B2 RhGa (r2SCAN structure) was studied in HSE06 + Boltzmann transport with a constant mean free path (remark: not checked against measurements), where its transverse orbital magnetoresistance Δρ/ρ (averaged over three axes, with field times mean free path at 100 T nm) equals 0.47 %, its transverse orbital magnetoresistance Δρ/ρ (averaged over three axes, with field times mean free path at 1000 T nm) equals 22 %, its longitudinal orbital magnetoresistance Δρ/ρ (averaged over three axes, with field times mean free path at 100 T nm) equals 0.046 % and its longitudinal orbital magnetoresistance Δρ/ρ (averaged over three axes, with field times mean free path at 1000 T nm) equals 1.0 %. A vacancy of O next to interstitial H in wurtzite ZnO (P63mc) (charge +1) was studied in r2SCAN (remark: such values missed their lab check, which had only other elements; the H fills the vacancy), where its initial-state Zn 2p binding-energy shift from the perfect crystal (mean over 3 atoms 1.9 Å from the defect's centre) equals 1.31 eV, its initial-state Zn 2p binding-energy shift from the perfect crystal (one atom 2.4 Å from the defect's centre) equals 1.35 eV and its initial-state Zn 2p binding-energy shift from the perfect crystal (one atom 3.2 Å from the defect's centre) equals 0.38 eV. Within r2SCAN+rVV10, the reaction O-[C5H13O2Si]* + MoF6 → O-MoF5* + [C5H13O2Si]F at a full inhibitor layer of trimethoxy(propyl)silane (bound by Si(nPr)(OMe)3 + H* → SiC5H13O2* + CH4O; 2.8 per nm²) on non-crystalline SiO2 with 4.1 surface OH groups per square nanometer (1.45 nm² cell) (remark: an unconfirmed saddle; one patch of a glass that a learned potential made; the slab has a lower form) is found to have a reacting Si-F distance at the transition state of 1.87 Å, a reacting Mo-O distance at the transition state of 2.07 Å, a reacting Si-O distance at the transition state of 1.95 Å and a reacting Mo-F distance at the transition state of 2.03 Å. gaseous Zr(MeCp)2Me(OMe) (name: methoxo(methyl)bis(methylcyclopentadienyl)zirconium) was studied in ωB97X-D3(BJ), where its shortest Zr-C distance (center to ligand) equals 2.271 Å, its longest Zr-C distance (center to ligand) equals 2.552 Å, its Zr-O distance equals 1.945 Å, its smallest C-Zr-MeCp angle equals 103 degrees, its largest C-Zr-MeCp angle equals 104 degrees and its C-Zr-O angle equals 98 degrees. Within HSE06 (partly with r2SCAN force constants) + T-matrix and Boltzmann transport, phosphorus on the silicon site in beta-trisilicon tetranitride (charge +1, no free-carrier scattering, averaged over directions) (remark: the same calculation in r2SCAN missed its lab check on dopants that give free carriers; the defect's scattering is probably a little low; this method makes the pure crystal's conductivity far too high; a defect's relative effect may be much too large) is found to have a threshold defect concentration (lowering the lattice thermal conductivity at 300 K by 10%) of 1.2e+20 cm⁻³. gaseous PH2(OMe) (name: methoxyphosphine) was studied in ωB97M-V//ωB97X-D3(BJ) (remark: not checked against measurements), where its vertical ionization energy equals 10.03 eV and its adiabatic ionization energy equals 8.90 eV. Within r2SCAN+rVV10//rev-vdW-DF2, splitting of chemisorbed SiFI2 into adsorbed SiI2 and a fluorine adatom on Si-terminated NiSi2(111) (remark: the same calculation in rev-vdW-DF2 missed its lab check; a reactant or product has no intact minimum) is found to have an activation barrier from the adsorbed reactant of 1.10 eV. The reaction O-H* + MoOCl4 → O-MoCl4(OH)* on TiN(111) with a full monolayer of O at the next-layer N lattice sites and 1/3 ML H bonded to O (0.93 nm² cell) was studied in r2SCAN+rVV10 (remark: not checked against measurements), where its reaction energy (from the separated reactants to the adsorbed products) equals -1.72 eV.